DFT results

| formula | space group | case | functional | phonon frequency at which cumulative κ_lat reaches 50% of the total [cm⁻¹] | phonon frequency at which cumulative κ_lat reaches 90% of the total [cm⁻¹] |
|---|---|---|---|---|---|
| Li2NiO3 | C2/m | at 600 K | r²SCAN+U | 136 | 373 |